Calculated properties

Q: What does HSE06 give for the Re_Al defect in YAl3N4 in Cm (chemically ordered alloy, 2a site, 4 N neighbors, mean bond length 1.96 Å)?
A: The nearest-neighbor Re-N distance (charge state -2) is 2.02 Å and the Re displacement from the ideal lattice site, charge state -2 is 0.69 Å.

Task: estimate the HSE06 result for the Re_B defect in cubic BN (remark: this charge state isn't settled).
Answer: nearest-neighbor Re-N distance (charge state +2) 1.82 Å, Re displacement from the ideal lattice site, charge state +2 0.03 Å, nearest-neighbor Re-N distance (charge state +1) 1.84 Å, Re displacement from the ideal lattice site, charge state +1 0.02 Å, nearest-neighbor Re-N distance (charge state 0) 1.87 Å and Re displacement from the ideal lattice site, charge state 0 0.01 Å